Calculated properties

Formula & Space group & System & Method & Remark & Result \\
\hline
NbFe4Au & F-43m & - & GGA-PBEsol & - & minimum optical phonon frequency ω_min at the Γ point (imaginary modes negative) 139.7 cm^-1 \\
hexagonal yttrium oxysulfide & - & - & LDA & doubtful: it includes the strain energy of another functional's geometry & E_f -3.54 eV/atom \\
BaGeO3 & P212121 & - & HSE & - & E_f -2.36 eV/atom \\
Hf4PdCu & P4/mmm & - & SevenNet-0 (machine-learned potential) & without LO-TO splitting & ω_max(Γ) 146 cm^-1 \\
ZrCuSn & P63mc & - & PET-OMAD-S (machine-learned potential) & without LO-TO splitting & ω_max(Γ) 216 cm^-1 \\
rhombohedral FrOsF6 & #166 & +1% isotropic strain within the (10-10) plane & r2SCANh & - & max. atomic spin moment ms 1.709 μB; strain energy per atom 0.345 meV per atom; mean in-plane stress σ∥ (positive = tensile) 0.272 GPa \\
hexagonal Ba2Ga3Si & #191 & -1% isotropic strain within the (11-20) plane & PET-OMat-S (machine-learned potential) & - & minimum optical phonon frequency ω_min at the Γ point (imaginary modes negative) 61.87 cm^-1 \\
orthorhombic BiInS3 & #36 & - & PET-OMat-S+D3(BJ) (machine-learned potential) & - & E_f -0.54 eV/atom \\